DFT (r2SCAN) run on PaCo2Si2 (I4/mmm), (102) surface finished: surface energy = 2.1 J/m^2
DFT (r2SCAN) run on La5Ge3 (C2/m, monoclinic), (11-1) slab finished: surface energy = 0.8 J/m^2
DFT (r2SCAN) run on SrLa2Al3O9 (P4/mmm, tetragonal), (201) slab finished: surface energy = 1.3 J/m^2
DFT (r2SCAN) run on Ca2BeZn3P4 (P21/m, monoclinic), (001) slab finished: surface energy = 0.6 J/m^2
r2SCAN+rVV10 run on AcNbO4 (P2/c, monoclinic), (001) slab finished: surface energy = 0.9 J/m^2
DFT (r2SCAN) run on Li3TaSe4 (I-43m), (100) surface finished: surface energy = 0.2 J/m^2
r2SCAN+rVV10 run on GaTeCl (Pnnm), (010) surface finished: surface energy = 0.1 J/m^2
DFT (r2SCAN) run on Be2Si2SbAs3 (C2, monoclinic), (30-1) slab finished: surface energy = 1.0 J/m^2
DFT (r2SCAN) run on Zr3NiSi3 (C2/m, monoclinic), (001) slab, spin polarization neglected finished: surface energy = 1.8 J/m^2
DFT (r2SCAN) run on MgPt3B2 (P6222, hexagonal), (10-10) slab finished: surface energy = 1.3 J/m^2
r2SCAN+rVV10 run on HgSnF6 (R-3), (2-1-16) surface finished: surface energy = 0.6 J/m^2
DFT (r2SCAN) run on Cs5Ge3 (C2), (001) surface finished: surface energy = 0.1 J/m^2
r2SCAN+rVV10 run on HoErB8 (Cmmm, orthorhombic), (131) slab finished: surface energy = 2.4 J/m^2
DFT (r2SCAN) run on Mn5O4 (Cm, monoclinic), (010) slab finished: surface energy = 0.7 J/m^2
DFT (r2SCAN) run on ZnGa5TiN7 (P1, triclinic), (211) slab finished: surface energy = 1.9 J/m^2
DFT (r2SCAN) run on Ca13Pb2Ti15Tc2O48 (P1, triclinic), (01-1) slab (remark: perhaps lowered by a distortion) finished: surface energy = 1.2 J/m^2
DFT (r2SCAN) run on Lu2MnMo2O12 (Pbcn, orthorhombic), (100) slab finished: surface energy = 0.4 J/m^2
DFT (r2SCAN) run on WMoTeSe3 (Pmn21, orthorhombic), (031) slab (remark: may be polar) finished: surface energy = 0.7 J/m^2
DFT (r2SCAN) run on Li8Ag32IF39 (P4), (110) surface finished: surface energy = 0.5 J/m^2
DFT (r2SCAN) run on Zr19Te20 (Pm, monoclinic), (101) slab finished: surface energy = 1.0 J/m^2
DFT-LDA run on La2NiC (Cmcm, orthorhombic), (130) slab, spin polarization neglected finished: surface energy = 0.9 J/m^2
DFT (r2SCAN) run on Sc7HfV7O28(CO4) (Cm, monoclinic), (010) slab finished: surface energy = 1.4 J/m^2
r2SCAN+rVV10 run on Cs2ZnSe2 (I4/mmm, tetragonal), (110) slab finished: surface energy = 0.2 J/m^2
DFT (r2SCAN) run on TaW2Co2NiB3 (P21/c), (001) surface, no spin finished: surface energy = 3.7 J/m^2
DFT (r2SCAN) run on Lu2CuAl3 (R-3m), (01-12) surface finished: surface energy = 1.6 J/m^2
DFT (r2SCAN) run on Cu2CdGe3S8 (P1, triclinic), (1-10) slab (remark: may be polar) finished: surface energy = 0.4 J/m^2
r2SCAN+rVV10 run on Ga2Ge2SeS (R3m, rhombohedral), (11-20) slab finished: surface energy = 0.9 J/m^2
DFT (r2SCAN) run on Pt2AuAl (P4/mbm, tetragonal), (101) slab finished: surface energy = 1.6 J/m^2
r2SCAN+rVV10 run on SiBCP (P3m1), (11-20) surface finished: surface energy = 2.1 J/m^2
DFT (r2SCAN) run on Nb4WSiB2 (I4/mcm, tetragonal), (001) slab finished: surface energy = 2.8 J/m^2
DFT (r2SCAN) run on Sc2ZrGe3 (Pnma, orthorhombic), (120) slab finished: surface energy = 1.2 J/m^2
DFT (PBEsol) run on cubic inverse perovskite Ca3SiO, (110) slab finished: surface energy = 0.9 J/m^2